{"compound": "CdMgSe (Cd content 68.75%)–CdSSe (Se content 62.5%) heterointerface on a (001) Cd0.6875Mg0.3125Se substrate", "method": "HSE06 + spin-orbit coupling", "conduction band discontinuity ΔE_c (positive if higher in CdS0.375Se0.625) [eV]": -0.326, "valence band discontinuity ΔE_v (positive if higher in Cd0.6875Mg0.3125Se) [eV]": -0.056, "calculated band gap E_g of Cd0.6875Mg0.3125Se [eV]": 1.956, "calculated band gap E_g of CdS0.375Se0.625 [eV]": 1.575}